Calculated properties

RbTaO2(OH)2 in P31m / PBE0 / theoretical bandgap: 5.72 eV